Calculated properties

We ran r2SCAN+rVV10 on telluronevskite (Bi$_{3}$TeSe$_{2}$) and found that its ⟨V$_{Bader}$⟩(Bi) is 28.9 Å3, its ⟨V$_{Bader}$⟩(Te) is 36.9 Å3 and its ⟨V$_{Bader}$⟩(Se) is 32.9 Å3.
We ran r2SCAN on orthorhombic Ir$_{2}$Rh$_{3}$Ca$_{2}$B$_{4}$ (space group Fmmm) and found that its ⟨V$_{Bader}$⟩(Ca) is 12.8 Å3, its ⟨V$_{Bader}$⟩(Rh) is 17.7 Å3, its ⟨V$_{Bader}$⟩(Ir) is 18.5 Å3 and its ⟨V$_{Bader}$⟩(B) is 8.8 Å3.
When monoclinic GaGeS$_{3}$ (space group C2/m) is calculated with r2SCAN+rVV10, the ⟨V$_{Bader}$⟩(Ga) is 13.4 Å3, the ⟨V$_{Bader}$⟩(Ge) is 12.7 Å3 and the ⟨V$_{Bader}$⟩(S) is 27.5 Å3.
When hexagonal Mg$_{3}$BO$_{6}$H$_{3}$ (space group P6$_{3}$/m) is calculated with r2SCAN, the ⟨V$_{Bader}$⟩(Mg) is 4.6 Å3, the ⟨V$_{Bader}$⟩(H) is 2.8 Å3, the ⟨V$_{Bader}$⟩(B) is 1.6 Å3 and the ⟨V$_{Bader}$⟩(O) is 14.5 Å3.
When orthorhombic Ce$_{2}$CsTe$_{6}$ (space group Amm2) is calculated with r2SCAN+rVV10, the ⟨V$_{Bader}$⟩(Cs) is 39.5 Å3, the ⟨V$_{Bader}$⟩(Ce) is 21.0 Å3 and the ⟨V$_{Bader}$⟩(Te) is 40.8 Å3.
When tetragonal Al$_{4}$Zn$_{3}$PtSr$_{2}$ (space group P-4m2) is calculated with r2SCAN, the ⟨V$_{Bader}$⟩(Sr) is 18.9 Å3, the ⟨V$_{Bader}$⟩(Pt) is 32.4 Å3, the ⟨V$_{Bader}$⟩(Zn) is 24.4 Å3 and the ⟨V$_{Bader}$⟩(Al) is 15.2 Å3.
We ran r2SCAN+U on hexagonal Fe$_{3}$BO$_{3}$F$_{3}$ (space group P6$_{3}$/m) and found that its ⟨V$_{Bader}$⟩(Fe) is 9.7 Å3, its ⟨V$_{Bader}$⟩(B) is 1.6 Å3, its ⟨V$_{Bader}$⟩(O) is 13.3 Å3 and its ⟨V$_{Bader}$⟩(F) is 13.6 Å3.
When tetragonal RuNi$_{2}$U (space group P4/mmm) is calculated with r2SCAN, the ⟨V$_{Bader}$⟩(U) is 16.9 Å3, the ⟨V$_{Bader}$⟩(Ni) is 12.1 Å3 and the ⟨V$_{Bader}$⟩(Ru) is 15.6 Å3.
We ran r2SCAN on La2CoRhSi4 (space group Amm2) and found that its ⟨V$_{Bader}$⟩(La) is 20.9 Å3, its ⟨V$_{Bader}$⟩(Co) is 14.1 Å3, its ⟨V$_{Bader}$⟩(Rh) is 19.7 Å3 and its ⟨V$_{Bader}$⟩(Si) is 18.3 Å3.
We ran r2SCAN+rVV10 on monoclinic ZrPbTl$_{2}$Te$_{4}$ (space group C2/c) and found that its ⟨V$_{Bader}$⟩(Tl) is 31.5 Å3, its ⟨V$_{Bader}$⟩(Pb) is 27.0 Å3, its ⟨V$_{Bader}$⟩(Zr) is 15.7 Å3 and its ⟨V$_{Bader}$⟩(Te) is 40.2 Å3.
We ran r2SCAN+rVV10 on cubic La$_{3}$SiBr$_{3}$ (space group I4$_{1}$32) and found that its ⟨V$_{Bader}$⟩(La) is 24.7 Å3, its ⟨V$_{Bader}$⟩(Si) is 34.8 Å3 and its ⟨V$_{Bader}$⟩(Br) is 38.1 Å3.
When ZrRh2Ag (space group P4/mmm) is calculated with r2SCAN, the ⟨V$_{Bader}$⟩(Zr) is 12.5 Å3, the ⟨V$_{Bader}$⟩(Rh) is 17.7 Å3 and the ⟨V$_{Bader}$⟩(Ag) is 16.0 Å3.
When triclinic C$_{12}$H$_{12}$Br$_{4}$CuN$_{2}$ (space group P-1) is calculated with r2SCAN+rVV10, the ⟨V$_{Bader}$⟩(N) is 11.8 Å3, the ⟨V$_{Bader}$⟩(H) is 6.5 Å3, the ⟨V$_{Bader}$⟩(Cu) is 12.4 Å3, the ⟨V$_{Bader}$⟩(C) is 9.9 Å3 and the ⟨V$_{Bader}$⟩(Br) is 36.2 Å3.
When orthorhombic GaIrRuY$_{2}$ (space group Imm2) is calculated with r2SCAN, the ⟨V$_{Bader}$⟩(Y) is 15.4 Å3, the ⟨V$_{Bader}$⟩(Ru) is 24.6 Å3, the ⟨V$_{Bader}$⟩(Ir) is 27.2 Å3 and the ⟨V$_{Bader}$⟩(Ga) is 17.5 Å3.
We ran r2SCAN on orthorhombic In$_{6}$Pd$_{5}$Rh (space group Cmmm) and found that its ⟨V$_{Bader}$⟩(Rh) is 18.8 Å3, its ⟨V$_{Bader}$⟩(Pd) is 18.4 Å3 and its ⟨V$_{Bader}$⟩(In) is 16.1 Å3.
We ran r2SCAN on orthorhombic AgCu$_{5}$ (space group Pmmm) and found that its ⟨V$_{Bader}$⟩(Cu) is 11.8 Å3 and its ⟨V$_{Bader}$⟩(Ag) is 15.9 Å3.
We ran r2SCAN on tetragonal AgRuAs (space group P4/nmm) and found that its ⟨V$_{Bader}$⟩(Ru) is 15.4 Å3, its ⟨V$_{Bader}$⟩(Ag) is 18.5 Å3 and its ⟨V$_{Bader}$⟩(As) is 16.9 Å3.
When PbBi2Se2S2 (space group R-3m) is calculated with r2SCAN+rVV10, the ⟨V$_{Bader}$⟩(Pb) is 24.1 Å3, the ⟨V$_{Bader}$⟩(Bi) is 23.6 Å3, the ⟨V$_{Bader}$⟩(Se) is 33.4 Å3 and the ⟨V$_{Bader}$⟩(S) is 27.2 Å3.
We ran r2SCAN+rVV10 on orthorhombic PtCs$_{2}$Se$_{2}$ (space group Immm) and found that its ⟨V$_{Bader}$⟩(Cs) is 35.4 Å3, its ⟨V$_{Bader}$⟩(Pt) is 25.3 Å3 and its ⟨V$_{Bader}$⟩(Se) is 30.7 Å3.
When Ti3GeN2 (space group P63/mmc) is calculated with r2SCAN, the ⟨V$_{Bader}$⟩(Ti) is 8.8 Å3, the ⟨V$_{Bader}$⟩(Ge) is 20.5 Å3 and the ⟨V$_{Bader}$⟩(N) is 11.3 Å3.
When triclinic C$_{18}$H$_{28}$CoF$_{6}$O$_{6}$ (space group P-1) is calculated with r2SCAN+rVV10, the ⟨V$_{Bader}$⟩(Co) is 8.8 Å3, the ⟨V$_{Bader}$⟩(H) is 6.4 Å3, the ⟨V$_{Bader}$⟩(C) is 8.0 Å3, the ⟨V$_{Bader}$⟩(O) is 14.8 Å3 and the ⟨V$_{Bader}$⟩(F) is 15.3 Å3.
When monoclinic Eu$_{2}$BaSi$_{3}$O$_{10}$ (space group P2$_{1}$/m) is calculated with r2SCAN, the ⟨V$_{Bader}$⟩(Ba) is 25.2 Å3, the ⟨V$_{Bader}$⟩(Eu) is 15.4 Å3, the ⟨V$_{Bader}$⟩(Si) is 2.8 Å3 and the ⟨V$_{Bader}$⟩(O) is 15.9 Å3.
We ran r2SCAN on hexagonal PtDyAs (space group P6$_{3}$/mmc) and found that its ⟨V$_{Bader}$⟩(Dy) is 15.8 Å3, its ⟨V$_{Bader}$⟩(Pt) is 23.4 Å3 and its ⟨V$_{Bader}$⟩(As) is 20.8 Å3.
When monoclinic C$_{16}$H$_{14}$Cl$_{2}$Cu$_{2}$N$_{2}$O$_{2}$ (space group P2$_{1}$/c) is calculated with r2SCAN+rVV10, the ⟨V$_{Bader}$⟩(N) is 13.3 Å3, the ⟨V$_{Bader}$⟩(H) is 6.4 Å3, the ⟨V$_{Bader}$⟩(Cu) is 11.8 Å3, the ⟨V$_{Bader}$⟩(C) is 10.0 Å3, the ⟨V$_{Bader}$⟩(O) is 18.4 Å3 and the ⟨V$_{Bader}$⟩(Cl) is 28.4 Å3.
We ran r2SCAN on Ba3RhC4 (space group C2/m) and found that its ⟨V$_{Bader}$⟩(Ba) is 27.1 Å3, its ⟨V$_{Bader}$⟩(Rh) is 25.4 Å3 and its ⟨V$_{Bader}$⟩(C) is 16.9 Å3.
When Co2Si-type Ni$_{2}$Ge is calculated with r2SCAN, the ⟨V$_{Bader}$⟩(Ni) is 11.0 Å3 and the ⟨V$_{Bader}$⟩(Ge) is 12.7 Å3.
We ran r2SCAN on monoclinic AuSi (space group C2/m) and found that its ⟨V$_{Bader}$⟩(Au) is 23.5 Å3 and its ⟨V$_{Bader}$⟩(Si) is 14.6 Å3.
We ran r2SCAN on orthorhombic PdYGe (space group Imm2) and found that its ⟨V$_{Bader}$⟩(Y) is 15.2 Å3, its ⟨V$_{Bader}$⟩(Pd) is 22.3 Å3 and its ⟨V$_{Bader}$⟩(Ge) is 20.9 Å3.
When orthorhombic Au$_{4}$Sr$_{3}$Sb$_{4}$ (space group Immm) is calculated with r2SCAN+rVV10, the ⟨V$_{Bader}$⟩(Sr) is 20.2 Å3, the ⟨V$_{Bader}$⟩(Au) is 29.3 Å3 and the ⟨V$_{Bader}$⟩(Sb) is 29.8 Å3.
We ran r2SCAN+U on MnTa2(P2O7)3 (space group P21/c) and found that its ⟨V$_{Bader}$⟩(Mn) is 9.7 Å3, its ⟨V$_{Bader}$⟩(Ta) is 8.9 Å3, its ⟨V$_{Bader}$⟩(P) is 2.8 Å3 and its ⟨V$_{Bader}$⟩(O) is 16.6 Å3.
When rhombohedral K$_{3}$SbSe$_{4}$ (space group R3c) is calculated with r2SCAN+rVV10, the ⟨V$_{Bader}$⟩(K) is 22.0 Å3, the ⟨V$_{Bader}$⟩(Sb) is 21.9 Å3 and the ⟨V$_{Bader}$⟩(Se) is 40.8 Å3.
When Sr2ScAu4Ga3 (space group P-4m2) is calculated with r2SCAN, the ⟨V$_{Bader}$⟩(Sr) is 19.2 Å3, the ⟨V$_{Bader}$⟩(Sc) is 12.8 Å3, the ⟨V$_{Bader}$⟩(Au) is 28.8 Å3 and the ⟨V$_{Bader}$⟩(Ga) is 18.2 Å3.